Calculated properties

Calculations on a sheet of AgSb2Te4 (space group R-3m) (2 layers) with LDA (VWN) yield a density of states within about 0.2 eV of the Fermi level of 0.497 states/eV per atom.